First-principles data

Compound & Space group & Functional & Result \\
\hline
Rb2Sn2O5 & P4/mmm & r2SCAN meta-GGA & near-Fermi-level density of states (DOS, window half-width ≈ 0.2 eV) 0.068 states/eV per atom \\
trigonal Mg$_{2}$Cd$_{4}$Se$_{3}$Te$_{3}$ & P3m1, #156 & GLLB-SC & effective mass of electrons 0.14 m₀ \\
trigonal Cu$_{2}$FeSSe$_{2}$ & P3m1, #156 & PET-OMat-S (machine-learned potential) & atomic volume 18.6 Å³/atom \\
trigonal MoAlN$_{2}$ & P3m1, #156 & DFT (PBE) & near-Fermi-level density of states (DOS, window half-width ≈ 0.2 eV) 0.766 states/eV per atom; average Fermi velocity 2.274 10⁵ m/s; G$_{VRH}$ 73.95 GPa; polycrystalline Young's modulus (Hill) 198.2 GPa; C11 272.6 GPa; C12 130.9 GPa \\